DFT results

Formula, Space group, Theory, Remark, Energy of mixing from Ga2Al3PAs4 and Ga2Al3PSb4 in the Imm2 structure [meV/atom]
Ga2Al3PSb3As, C2, HSE03, doubtful: it includes the strain energy of another functional's geometry, 11.07